Simulation summary

Mg2Ir2LiZn3 (C222) by PET-OMAD-S (machine-learned potential) => θ$_{D}$ from elastic constants 307.9 K
Zn$_{6}$AgTi$_{7}$O$_{21}$ (#146), far pair by r²SCAN+D3(BJ) => M$_{tot}$ per cell 2 Bohr magnetons, maximum local spin moment 0.726 Bohr magnetons, pair interaction energy E$_{int}$ (negative values indicate attraction) -0.270 eV
VNi$_{2}$Ga (#123), (1 1 0)-oriented surface, 5.6 Å film by LDA => density of states within about 0.2 eV of the Fermi energy 0.978 states/eV per atom
TaVO5 (P4/n), (100) surface, 6.8 Å film by MS1 => ionization potential (IP) 7.70 eV
CaRuFeSi2 (I-4m2), Os substituting for Fe, 1 in 5 by AM05 (remark: doubtful: it includes the strain energy of another functional's geometry) => substitutional energy -0.13 eV
CoPSe (#198) by EV93 => theoretical minimum vertical band gap 1.216 eV
SrNiGa$_{3}$ (#107), (1 0 0)-oriented surface, 10.7 Å film by PBEsol => theoretical band gap E$_{g}$ 0.00 eV
Mo4AlS8 (I-4m2), (001) surface, 4.8 Å film by r²SCAN => total magnetic moment per atom 0.08 μB/atom
Fr$_{5}$Br$_{4}$I (#71) by HSEsol => theoretical band gap E$_{g}$ 4.35 eV
HfNiSi$_{2}$ (#129), point defect Au$_{Ni}$, 1 in 8 by HSE06 => density of states within about 0.4 eV of the Fermi energy 0.442 states/eV per atom
Mg2MnNi3 (P63/mmc), (10-10) surface, 4.2 Å film by PBEsol+SOC => vacuum work function 3.91 eV
Cd$_{3}$Zn$_{2}$Te$_{5}$ (#8) by r²SCAN => θ$_{D}$ from elastic constants 184.0 K
CaY2HfP4 (P2/m), Sc substituting for Hf, 1 in 4 by PBEsol => substitutional energy 0.12 eV
Ba$_{2}$SiSe$_{5}$ (#8) by DD-r²SCANH => theoretical largest E$_{g}$ near the Fermi energy 2.452 eV, theoretical E$_{gap}$ (HOMO-LUMO) 2.452 eV
Sr$_{2}$NH (#166), neutral point defect V$_{Sr}$, 28-atom cell by PBEsol => M$_{tot}$ per cell 2 Bohr magnetons, maximum local spin moment 0.491 Bohr magnetons
FePt (#12), (1 0 0)-oriented surface, 4.3 Å film by r²SCAN => total magnetic moment per atom 1.84 μB/atom